Computed values

| formula | symmetry | method | ΔH_f [eV/atom] |
|---|---|---|---|
| Zr8Co2NiPt | P422 | PET-OMat-S (machine-learned potential) | -0.41 |